RbScO2 (space group I-42d, tetragonal) by r2SCAN -> hole conductivity effective mass (directional harmonic mean) 2.019 mₑ
RbLiZnSe2 (space group I-4m2, tetragonal), neutral Zn-on-Li antisite defect, 25-atom cell by r2SCAN -> mean outward displacement of first-shell atoms from the defect site -0.049 Å, maximum displacement of a host atom from its unrelaxed position 0.104 Å